Simulation summary

At the r2SCAN on HSE06 geometries level, aluminum-site zinc neighboring aluminum-site yttrium in aluminum nitride (AlN) (charge +1, spin 1, about C1 symmetry, nucleus: N with 3 Al at 1.91 Å and 1 Zn at 2.19 Å, 3.31 Å from the atom with the most spin) shows a ¹⁴N quadrupole coupling constant e²qQ/h of 4.53 MHz and a net unpaired spin inside the atomic Voronoi polyhedron of 0.487 electrons.